{"formula": "KNa2Sb", "sg": "Fm-3m", "xc": "r²SCAN", "r2SCAN Boltzmann-transport lattice thermal conductivity κl along the best-conducting direction at 300 K [W/(m K)]": 1.25}
{"formula": "OsSbTe", "sg": "P21/c", "xc": "r²SCAN", "r2SCAN Boltzmann-transport lattice thermal conductivity κl along the best-conducting direction at 300 K [W/(m K)]": 21.28}
{"formula": "ZnCu₂SiTeS₃", "sg": "#8", "xc": "r²SCAN", "r2SCAN Boltzmann-transport lattice thermal conductivity κl along the best-conducting direction at 300 K [W/(m K)]": 6.51}
{"formula": "ZnCa₂O₃", "sg": "#164", "xc": "r²SCAN", "r2SCAN Boltzmann-transport lattice thermal conductivity κl along the best-conducting direction at 300 K [W/(m K)]": 3.57}
{"formula": "Al₂CS", "sg": "#122", "xc": "r2SCAN+rVV10", "r2SCAN Boltzmann-transport lattice thermal conductivity κl along the best-conducting direction at 300 K [W/(m K)]": 70.84}
{"formula": "CdMgGe₂As₄", "sg": "#82", "case": "temperature: 300", "xc": "r²SCAN", "r2SCAN Boltzmann-transport lattice thermal conductivity κl along the best-conducting direction at 300 K [W/(m K)]": 8.97, "lattice contribution to the thermal conductivity at 300 K (directional average, single isotope per element, r2SCAN + BTE) [W/(m K)]": 8.94, "four-phonon scattering fraction for heat-carrying modes at 300 K from the Boltzmann transport equation with r2SCAN [%]": 10.8, "phonon mean free path at 50% cumulative lattice thermal conductivity at 300 K (BTE, r2SCAN) [nm]": 223.3, "r2SCAN phonon thermal conductivity in the a direction at 300 K from Boltzmann transport theory [W/(m K)]": 8.97, "lattice thermal cond. κ_latt ∥ b (T = 300 K, r2SCAN, Boltzmann eq.) [W/(m K)]": 8.97}
{"formula": "Tm₂C₂Te", "sg": "#12", "case": "temperature: 300", "xc": "r2SCAN+rVV10", "remark": "without scattering by electrons; metallic, and in good metals electrons carry most of the heat; the lattice part leaves out scattering by electrons, so may be too high", "r2SCAN Boltzmann-transport lattice thermal conductivity κl along the best-conducting direction at 300 K [W/(m K)]": 8.28, "lattice contribution to the thermal conductivity at 300 K (directional average, single isotope per element, r2SCAN + BTE) [W/(m K)]": 7.75, "r2SCAN phonon thermal conductivity in the a direction at 300 K from Boltzmann transport theory [W/(m K)]": 7.00, "lattice thermal cond. κ_latt ∥ b (T = 300 K, r2SCAN, Boltzmann eq.) [W/(m K)]": 8.28, "lattice contribution to the c-axis thermal conductivity at 300 K from Boltzmann transport theory at the r2SCAN level [W/(m K)]": 7.44}
{"formula": "orthorhombic perovskite praseodymium orthogallate", "xc": "r²SCAN", "r2SCAN Boltzmann-transport lattice thermal conductivity κl along the best-conducting direction at 300 K [W/(m K)]": 6.49}
{"formula": "Zn₂MgP₂", "sg": "#164", "xc": "r²SCAN", "r2SCAN Boltzmann-transport lattice thermal conductivity κl along the best-conducting direction at 300 K [W/(m K)]": 3.81}
{"formula": "Zn2TeS", "sg": "I-42d", "xc": "r²SCAN", "r2SCAN Boltzmann-transport lattice thermal conductivity κl along the best-conducting direction at 300 K [W/(m K)]": 14.24}
{"formula": "Ca3Ga2Ge4O14", "sg": "P321", "case": "temperature: 300", "xc": "r²SCAN", "r2SCAN Boltzmann-transport lattice thermal conductivity κl along the best-conducting direction at 300 K [W/(m K)]": 1.50, "lattice contribution to the thermal conductivity at 300 K (directional average, single isotope per element, r2SCAN + BTE) [W/(m K)]": 1.24, "four-phonon scattering fraction for heat-carrying modes at 300 K from the Boltzmann transport equation with r2SCAN [%]": 24.0, "phonon mean free path at 50% cumulative lattice thermal conductivity at 300 K (BTE, r2SCAN) [nm]": 1.2, "r2SCAN phonon thermal conductivity in the a direction at 300 K from Boltzmann transport theory [W/(m K)]": 1.10, "lattice thermal cond. κ_latt ∥ b (T = 300 K, r2SCAN, Boltzmann eq.) [W/(m K)]": 1.10}
{"formula": "K₂GeSe₄", "sg": "#14", "xc": "r2SCAN+rVV10", "r2SCAN Boltzmann-transport lattice thermal conductivity κl along the best-conducting direction at 300 K [W/(m K)]": 0.51}
{"formula": "HfMo2O8", "sg": "C2/m", "xc": "r2SCAN+rVV10", "r2SCAN Boltzmann-transport lattice thermal conductivity κl along the best-conducting direction at 300 K [W/(m K)]": 3.07}
{"formula": "Ca6ZrO8", "sg": "Fm-3m", "xc": "r²SCAN", "r2SCAN Boltzmann-transport lattice thermal conductivity κl along the best-conducting direction at 300 K [W/(m K)]": 7.44}
{"formula": "Sn₂Mg₂As₃P", "sg": "#5", "xc": "r²SCAN", "r2SCAN Boltzmann-transport lattice thermal conductivity κl along the best-conducting direction at 300 K [W/(m K)]": 14.17}
{"formula": "Pt₂Sm₅Te₂", "sg": "#63", "case": "temperature: 300", "xc": "r²SCAN", "remark": "without scattering by electrons; metallic, and in good metals electrons carry most of the heat; the lattice part leaves out scattering by electrons, so may be too high", "r2SCAN Boltzmann-transport lattice thermal conductivity κl along the best-conducting direction at 300 K [W/(m K)]": 1.44, "lattice contribution to the thermal conductivity at 300 K (directional average, single isotope per element, r2SCAN + BTE) [W/(m K)]": 1.07, "r2SCAN phonon thermal conductivity in the a direction at 300 K from Boltzmann transport theory [W/(m K)]": 1.44, "lattice thermal cond. κ_latt ∥ b (T = 300 K, r2SCAN, Boltzmann eq.) [W/(m K)]": 0.99, "lattice contribution to the c-axis thermal conductivity at 300 K from Boltzmann transport theory at the r2SCAN level [W/(m K)]": 0.74}